DFT results

## ReTa3S6Se2 (Cm), Sb incorporated on the Se sublattice (Sb(Se)), site fraction 1/4
MS0 results
remark: doubtful: it includes the strain energy of another functional's geometry
substitution energy: 1.74 eV

## Hf4ZrC2N3 (I4mm), (110) surface, 9.1 Å film
DFT (PBEsol) results
density of states within about 0.2 eV of the Fermi energy: 0.217 states/eV per atom

## Zn3La2Mg (P4/mmm)
DFT (LDA) results
density of states within about 0.4 eV of the Fermi energy: 0.747 states/eV per atom

## NiSe2 (I41/amd), Sn substituting for Ni, 1 in 8
DFT (r2SCAN) results
density of states within about 0.4 eV of the Fermi energy: 0.378 states/eV per atom

## ThNAt (P4/nmm), 2D slab, number of layers: 2
HSE06+D3(BJ) results
ionization energy: 6.12 eV

## Al2GaPSb2(100) slab (Imm2), slab thickness = 4.2 Å
GW (G0W0@r2SCAN) results
theoretical band gap Eg: 3.01 eV

## PdLa2O2(101) slab (I4/mmm), slab thickness = 11.3 Å
hybrid DFT (HSE06) results
remark: doubtful: it includes the strain energy of another functional's geometry
surface formation energy: 0.59 J/m2

## Ir2Rh (Immm), (001) surface, 12.1 Å film
r2SCAN+SOC results
density of states within about 0.2 eV of the Fermi energy: 1.270 states/eV per atom

## Sr4Se3 (C2/m)
DFT (PBEsol) results
density of states within about 0.4 eV of the Fermi energy: 0.293 states/eV per atom

## CsYMnBr6 (P312), (11-20) surface, 14.0 Å film
r2SCAN+rVV10 results
ionization energy: 6.62 eV

## Co2RhHf3 (P4/mmm)
DFT (r2SCAN) results
density of states within about 0.4 eV of the Fermi energy: 0.558 states/eV per atom
spin polarization ratio near the Fermi energy: 44.18 %
highest spin magnetic moment among all atomic sites: 1.520 μB

## NiPt2Co (R-3m)
DFT (r2SCAN) results
theoretical band gap Eg: 0.00 eV

## GaWSrO5(110) slab (C2/c), slab thickness = 10.3 Å
hybrid DFT (HSE06) results
density of states within about 0.2 eV of the Fermi energy: 0.166 states/eV per atom

## MoNbSe3Te (Pmn21), 2D slab, number of layers: 3
HISS results
theoretical band gap Eg: 0.00 eV

## Sc2Ba2O5 (Ima2), neutral Sc vacancy (V(Sc)) (4-fold site), supercell of 36 atoms
DFT (r2SCAN) results
net spin magnetisation per cell: 3 μB
highest spin magnetic moment among all atomic sites: 0.783 μB

## BaAg2SnS2Se2 (C2)
hybrid DFT (HSE06) results
average volume per atom: 27.3 Å^3/atom